DD-r²SCAN gives Cd on Ga's site next to Zn on Ga's site in zinc-blende GaP (space group F-43m) (in its lowest form at each charge) (remark: the pair may not be bound; not checked against measurements) a relaxation volume (charge state -2, electron reservoir at the VBM) of 8.9 Å^3, a relaxation volume in charge state -2 with the Fermi level at the conduction band minimum of 14.6 Å^3, a lowest (most negative or least positive) strain derivative of the formation energy among defect orientations, (001) biaxial tension, charge state -2, Fermi level at the valence band maximum of -60 meV/%, a maximum dE_f/dε over defect orientations for biaxial tensile strain in the (001) plane, q = -2, EF at the VBM of -52 meV/%, a lowest slope of formation energy vs. tensile strain among defect orientations, uniaxial stress along [110], charge -2, Fermi level at the valence band maximum of -29 meV/% and a formation energy change per unit tensile strain under [110] uniaxial stress, highest value over orientations, q = -2, EF at the valence band maximum of -25 meV/%.

DD-r²SCAN predicts that Nb replacing Zr paired with Si replacing Zr in monoclinic ZrO2 (charge-state-specific ground-state geometry) (remark: the supercell may bias an open shell's anisotropy; not checked against measurements) has a strain derivative of the formation energy in charge state 0 under tensile biaxial strain in the (001) plane of 169 meV/% and a strain derivative of the defect formation energy under uniaxial tension along [100], charge state 0 of -49 meV/%.